Computed values

Q: What does r²SCAN+rVV10 give for the reaction [C4H9S]* + TiCl4 → Cl* + [C4H9S]TiCl3 at a full inhibitor layer of butanethiol (bound by BuSH → C4H9S* + ½ H2; 5.7 per nm²) on bare Ru(0001) surface (simulation cell cross-section 1.57 nm²) (remark: not checked against measurements; the separated products may be too high)?
A: The reaction energy from the separated reactants to the separated products is 1.69 eV.